Calculated properties

Crystal & Space group & System & Functional & Remark & Result \\
\hline
amorphous In-Ga oxide (In:Ga = 1:1) & - & O atom (bonded to 1 In and 2 Ga at 1.83 to 2.22 Å), defect-free, quenched sample 3 & r2SCAN with semicore states & such values missed their lab check; a learned potential made the glass & nuclear quadrupole coupling constant C_Q of ¹⁷O 5.76 MHz \\
NH$_2$/NH-terminated amorphous Si$_3$N$_4$ (4.3 NH$_2$/nm², 4.3 NH/nm²) & - & reaction [C5H9O2]* + Ru(tmm)(CO)3 → [C5H9O2]Ru(tmm)(CO)2* + CO (Ru(tmm)(CO)3 = tricarbonyl(trimethylenemethane)ruthenium) at a full inhibitor layer of pivalic acid (bound by tBuCOOH + NH2* → C5H9O2* + NH3; 3.4 per nm²), less one molecule per cell,, in-plane cell area 1.16 nm², pressure of the gas 10 Pa & transition-state theory on optB88-vdW//r2SCAN+rVV10 & not checked against measurements; its edge-sharing tetrahedra may be unusually reactive; one patch of a glass that a learned potential made; the slab has a lower form; with estimated vibrations & base-10 logarithm of the per-site net rate in s⁻¹ at 150 °C, assuming no competing reactions -11.1; base-10 logarithm of the per-site net rate in s⁻¹ at 250 °C, assuming no competing reactions -9.0; base-10 logarithm of the per-site net rate in s⁻¹ at 350 °C, assuming no competing reactions -7.6 \\
SiH4 adsorbed on Mo(110) & - & - & r2SCAN+rVV10//rev-vdW-DF2 & the same calculation in rev-vdW-DF2 missed its lab check on binding energies; some starts fell apart, so it may be short-lived & ΔG of adsorption at 200 °C and a pressure of 10 Pa, harmonic adsorbate model -1.69 eV; ΔG of adsorption at 300 °C and a pressure of 10 Pa, harmonic adsorbate model -1.45 eV; ΔG of adsorption at 400 °C and a pressure of 10 Pa, harmonic adsorbate model -1.22 eV \\
underdense amorphous InGaZnO$_4$ of density 4.75 g/cm³ & - & Ga atom (neighbours O at 1.82, 1.83 and 1.89 Å; H at 1.59 Å; nearest metal In at 3.19 Å; 1.59 Å from the defect) at an O vacancy holding one H (charge +1; as H on metal; the missing O was bonded to 2 In and 1 Ga; nearest metals Ga at 1.8 Å, In at 2.3 Å, In at 2.4 Å, Ga at 3.3 Å and Zn at 3.4 Å) & HSE06 on r2SCAN geometries & such values missed their lab check; a learned potential made the glass & C_Q(⁷¹Ga) 12.9 MHz; quadrupolar asymmetry parameter η$_Q$ 0.31 \\
4-atom Pd cluster adsorbed on Si(111) whose top Si atoms each carry one CH$_3$ & - & most stable structure located, not reacted with the substrate & HSE06+D3(BJ)//r2SCAN+rVV10 & the same calculation in r2SCAN+rVV10 missed its lab check; may include a change of the surface itself; an atom lies within the surface; includes the cost of raising sunken adatoms to the surface; a much lower form may have been missed; rests on an intact structure that is metastable against reacting with the surface & average adatom–adatom binding energy per atom of the cluster, isolated-adatom reference (positive = attractive) -1.49 eV \\
amorphous In-Ga-Zn oxide (In:Ga:Zn = 1:4:1) & - & In atom (neighbours O at 2.04, 2.11, 2.15, 2.18 and 2.22 Å; nearest metal Ga at 2.94 Å; 4.61 Å from the defect) at an O vacancy (charge +1; the missing O was bonded to 1 In and 2 Ga; nearest metals Ga at 1.7 Å, In at 2.2 Å, Ga at 2.7 Å, In at 3.4 Å and Ga at 3.4 Å) & r²SCAN & not checked against measurements; a learned potential made the glass; this method's Ga and In couplings were 30 to 70% too small in two measured radicals; the isotropic part lacks core polarization; this form is never the stable one in HSE06 & isotropic part of the ¹¹⁵In hyperfine tensor 236 MHz; smallest-magnitude eigenvalue of the In-115 hyperfine matrix 229 MHz; second-strongest principal hyperfine coupling to the indium-115 nucleus 231 MHz; principal ¹¹⁵In hyperfine coupling constant of greatest magnitude 248 MHz \\
B2 RuGa & Pm-3m & r2SCAN structure & r2SCAN+SOC & - & specific Sharvin conductance, (001) plane 1.22 ×10¹⁵ S/m²; specific Sharvin conductance, (110) plane 1.27 ×10¹⁵ S/m²; specific Sharvin conductance, (111) plane 1.28 ×10¹⁵ S/m² \\
the gas-phase reaction InMe3 + NH3 → InMe2(NH2) + CH4 & - & - & ωB97M-V//PBE0-D3(BJ) & not checked against measurements; the barrier from the reactants' complex may be much higher & apparent enthalpy barrier of the single step at 298 K, relative to infinitely separated reactants 70.2 kJ/mol; ΔG^‡ at 298 K, 1 bar for one step, referenced to isolated reactants 115 kJ/mol; ΔG^‡ at 500 K, 1 bar for one step, referenced to isolated reactants 145 kJ/mol; ΔG^‡ at 700 K, 1 bar for one step, referenced to isolated reactants 174 kJ/mol \\
tetragonal (P42/nmc) HfO2 with Gd on 6.25% of the cation sites and compensating vacancies on 1.56% of the O sites & - & clamped to the polar phase's (111) plane at -3% biaxial strain, in its own lowest orientation, one quasi-random Hf30Gd2O63 cell & r2SCAN+rVV10 & the tetragonal cell is distorted, and is tetragonal only on average & cell volume divided by the number of cation sites 34.14 Å^3; average in-plane normal stress, (σ$_1$ + σ$_2$)/2, tension positive 0.0 GPa \\
benzotriazole adsorbed on α-cristobalite SiO2(101) with 4.9 single silanols per nm² & - & coverage 0.61 per nm², intact & r2SCAN+rVV10 & - & smallest H-acceptor separation among surface-donated O-H···N hydrogen bonds 1.69 Å; largest Δd(N-N) on adsorption -0.024 Å; largest-magnitude change in N-H bond length on adsorption (signed) 0.020 Å \\
4H-SiC & - & $\mathrm{W_{i}}$ & r²SCAN & - & tungsten Bader net charge at a total defect charge of +4 1.15 e; tungsten Bader net charge at a total defect charge of +3 0.83 e; tungsten Bader net charge at a total defect charge of +2 0.40 e; tungsten Bader net charge at a total defect charge of +1 0.22 e; tungsten Bader net charge at a total defect charge of 0 0.05 e \\
carbon replacing one host atom in the outermost plane of the ruthenium (10-11) surface & - & relaxed C position: off-site & rev-vdW-DF2 & this method missed its lab check on pure metals & C-on-Ru formation energy E$_{form}$ (chemical potentials: gas-phase CH$_4$ − 2 H$_2$ for C, elemental solid for Ru) 1.94 eV; solute segregation energy (zero at the corresponding site 4.4 Å deep, negative where this site is more stable) -2.61 eV \\
gaseous CrMe & - & name: methylchromium & ωB97X-D3(BJ) & - & Cr–C separation 2.063 Å \\
sublimation Ti2(OiPr)6Cl2(s) → Ti2(OiPr)6Cl2(g) & - & P43212 molecular crystal, primitive cell of 4 formula units & r2SCAN-D4//rev-vdW-DF2 & the same calculation in rev-vdW-DF2 missed its lab check on differences between like compounds & static-lattice sublimation energy 119.0 kJ/mol; enthalpy change on sublimation at 298 K 115.9 kJ/mol; DFT-D4 dispersion term in the electronic sublimation energy 78.7 kJ/mol \\
SiCl$_3$ adsorbed on (100)-oriented, Co/Si-terminated CoSi after prior adsorption of 7.7 O atoms per nm² & - & surface cell area 1.17 nm² & r2SCAN+rVV10//rev-vdW-DF2 & the same calculation in rev-vdW-DF2 missed its lab check on clean surfaces; the surface itself rearranges; the energy of spin polarization is rev-vdW-DF2's; the layer rearranges into a lower form than its reference; the layer has a lower arrangement that the search missed; the slab's lower magnetic state isn't used & E$_{form}$ (ref. HCl(g), SiH$_4$(g), H$_2$(g)) -4.39 eV; adsorption energy difference from the bare surface (positive if weaker) -0.38 eV \\
TiAl & P4/mmm & L10 structure, in tension along [001], other stresses relaxed & r²SCAN & - & minimum acoustic wave modulus ρv_min² (12.5% strain in tension) 6.5 GPa; minimum acoustic wave modulus ρv_min² (17.5% strain in tension) 2.7 GPa \\